DFT results

At the LAK on r2SCAN geometries level, an O atom (neighbours Zn at 1.95 Å (which has 3 O), Zn at 1.98 Å (4 O), In at 2.15 Å (6 O), In at 2.34 Å (6 O); 2.83 Å from the defect) at an O vacancy holding one H (charge 0; as H on metal; the missing O was bonded to 1 In, 1 Ga and 1 Zn; nearest metals In at 1.9 Å, Zn at 2.0 Å, Ga at 2.3 Å, In at 2.8 Å and In at 3.5 Å) in amorphous-phase InGaZnO₄ (remark: a learned potential made the glass; it may ionize in a larger cell; this form is never the stable one in HSE06) shows a spin-up minus spin-down s-electron count in the atomic PAW sphere of 0.006 electrons and a p-electron spin moment of the atom within its PAW sphere of 0.050 electrons.